Simulation summary

When a surface Zr atom (bonded to 6 O, and to Cl of the adsorbate; 1.3 Å below the adsorbate-free surface's top heavy atom; one of 4 alike) beside reacted SiCl4 (split into Cl3Si (on O and Zr) and Cl (on Zr)) on clean (-111) face of ZrO2 in the monoclinic phase (adsorbate coverage of 0.75 per nm²) is calculated with PBEsol ΔSCF on r²SCAN+rVV10 geometries (remark: its lab check passed, but had no case like this; other products may be lower; less sure for a transition metal in a compound), the EB(Zr 3d5/2) − EB(substrate Zr 3d5/2) is 0.05 eV.